Computed values

SnGaMnCr<sub>3</sub> in P4mm, #99, constrained to the Cr<sub>3</sub>MnGaAl lattice / r2SCAN meta-GGA / density of states within about 0.2 eV of the Fermi level: 0.710 states/eV per atom